Simulation summary

Task: estimate the DFT (r2SCAN) result for Hf2Co3Zn (space group R-3m).
Answer: bandgap calculated with spin–orbit coupling (SOC) 0.00 eV

Q: What does DFT (r2SCAN) give for Ca2BaO3 (space group P-3m1)?
A: The average atomic basin volume of barium from Bader analysis is 22.2 Å3, the average atomic basin volume of calcium from Bader analysis is 12.2 Å3 and the average atomic basin volume of oxygen from Bader analysis is 16.5 Å3.

Q: What does DFT (r2SCAN) give for In2AuPt2MgLa3 (space group Amm2)?
A: The elastic constant C44 is 28.1 GPa, the elastic constant C55 is 43.8 GPa and the elastic constant C66 is 36.5 GPa.

Q: What does DFT (r2SCAN) give for AlAu12Cu3 (space group P4/mmm)?
A: The real permittivity ε′ at 633 nm is -11 and the ε″(633 nm) is 4.8.

Task: estimate the DFT (r2SCAN) result for CuPd6Ni (space group P4/mmm).
Answer: absolute value of the nuclear quadrupole coupling constant of copper 1.86 MHz and frequency of the uppermost Cu NQR line 0.929 MHz

Task: estimate the r2SCAN+rVV10 result for CdBa2 (space group I4/mmm).
Answer: free-carrier plasma energy without interband screening 3.45 eV, minimum unscreened plasma energy over polarizations 3.11 eV, lowest plasmon energy 7.32 eV, LSPR quality factor −ε′/ε″ (λ = 633 nm) 0.79, total solar absorptance of an opaque surface 43 % and visible transmittance T_vis at a film thickness of 10 nm 51 %

Task: estimate the DFT (r2SCAN) result for In6AgLa (space group P4/mmm).
Answer: average atomic basin volume of lanthanum from Bader analysis 28.1 Å3, average atomic basin volume of silver from Bader analysis 22.2 Å3 and average atomic basin volume of indium from Bader analysis 26.8 Å3

Task: estimate the DFT (r2SCAN) result for In2Au6La (space group Immm).
Answer: free-carrier plasma energy without interband screening 4.33 eV, minimum unscreened plasma energy over polarizations 4.11 eV, lowest plasmon energy 10.22 eV, LSPR quality factor −ε′/ε″ (λ = 633 nm) 0.50, total solar absorptance of an opaque surface 32 % and visible transmittance T_vis at a film thickness of 10 nm 25 %